Calculated properties

* FeCo3Ni3 (P63/m), (10-10) surface, 11.3 Å film: PBEsol magnetic moment 1.40 μB per atom
* Ir2CoZn(11-20) slab (#160), t_film = 8.1 Å: r2SCAN magnetic moment 0.69 μB per atom
* UAg2Tl2Se4(0 1 0) slab (#12), t_film = 4.2 Å: BEEF-vdW magnetic moment 0.22 μB per atom
* K2NiO2(1 1 0) slab (#139), t_film = 5.5 Å: PBEsol magnetic moment 0.40 μB per atom
* TlCrVI6 (#149): r2SCAN magnetic moment 0.67 μB per atom
* RuFeIr3, (001)-oriented film, ≈10-Å-thick layer with the outermost Ir substituted by Co, indices in the ordered crystal's lattice basis: HSE06 magnetic moment 1.21 μB per atom
* MnRh2Ga(1 1 0) slab (#225), t_film = 10.6 Å: HISS magnetic moment 1.26 μB per atom
* VMoF6 (#123): r2SCAN (remark: doubtful: two programs disagree under PBEsol) magnetic moment 0.62 μB per atom
* FeCoNi4 (Pm): BEEF-vdW magnetic moment 1.14 μB per atom
* KFeCl4 (P21/c), (001) surface, 9.7 Å film: PBEsol magnetic moment 0.83 μB per atom
* HoCuS2 (Pnma): TASK (remark: not the ground state) magnetic moment 1.00 μB per atom
* Na2ReI6 (#162): rVV10 (remark: not the ground state) magnetic moment 0.33 μB per atom